Si: silicon with 2 Pd and 1 H added, in charge state −1, structure a02eb1 | PBEsol | energy relative to the starting structure: 0.17 eV